Computed values

1. CaAuH3 (calcium gold hydride) in R3m, rhombohedral: GGA-PBEsol volume 12.0 Å³ per atom
2. BaCuP (barium copper phosphide) in P6_3/mmc, hexagonal: r²SCAN formation energy -0.89 eV per atom
3. AgLiAl2Se4 (silver lithium aluminum selenide) in I-4, tetragonal: MACE-MPA-0 (machine-learned potential) bulk modulus 41 GPa
4. Ti-Ru-Ni compound Ti2Ru3Ni in R-3m, rhombohedral: GGA-PBEsol resistivity times mean free path, ρλ (in the basal plane) 9.227 10⁻¹⁶ Ω m², resistivity times mean free path, ρλ (along c) 10.26 10⁻¹⁶ Ω m², Poisson's ratio (Hill average) 0.347, longitudinal speed of sound in a polycrystal 6.216 km/s, transverse speed of sound in a polycrystal 3.006 km/s, elastic Debye temperature 415.7 K
5. Mg2Zn2STe3 in Pmm2, orthorhombic, lattice fixed to that of Mg2Cd2STe3: PBEsol0+SOC calculated band gap 2.34 eV
6. CaPtPb2O6 in Cmmm, at 2.5 GPa: r²SCAN+SOC volume 13.8 Å³ per atom
7. cubic TiS2 in Fd-3m, +4.5% shear strain between [110] and [001]: r²SCAN energy relative to the unstrained cell 5.214 meV/atom, shear stress 1.922 GPa
8. CsMg4SbBi2 in P4/mmm, tetragonal: DFT-LDA (remark: without LO-TO splitting) highest zone-center phonon frequency 267 cm⁻¹
9. Sc-Pd-Sn compound ScPdSn in P6_3mc, hexagonal: PET-MAD-S 1.6 (machine-learned potential) elastic constant C44 40.95 GPa, Poisson's ratio (Hill average) 0.313, longitudinal speed of sound in a polycrystal 4.279 km/s, transverse speed of sound in a polycrystal 2.232 km/s, elastic Debye temperature 273.9 K
10. Be4CdTe5 (beryllium cadmium telluride) in I-4m2, tetragonal, +1.6% uniaxial strain parallel to [001]: HSE lowest optical phonon at the zone centre (negative if imaginary) 42.63 cm⁻¹
11. InGa4Al3P8 (indium gallium aluminum phosphide) in R3m, rhombohedral: GGA-PBEsol (remark: without LO-TO splitting) highest zone-center phonon frequency 460 cm⁻¹
12. LiTlMoF6 in P312: r²SCAN (remark: without LO-TO splitting) highest zone-center phonon frequency 590 cm⁻¹
13. Hf2SnN (hafnium tin nitride) in R-3m, rhombohedral: HSE lowest optical phonon at the zone centre (negative if imaginary) 78.11 cm⁻¹
14. In2NAs in P3m1, trigonal, (10-10)-plane biaxial strain: +1.5%: rSCAN density of states within about 0.2 eV of the Fermi level 0.172 states/eV per atom, mean Fermi velocity 3.851 10⁵ m/s
15. Ir2CuGa in Fm-3m: HSE volume 13.3 Å³ per atom
16. Nb-Ir-Cu compound NbIr2Cu in P4/mmm, tetragonal: SevenNet-0 (machine-learned potential) lowest optical phonon at the zone centre (negative if imaginary) 55.05 cm⁻¹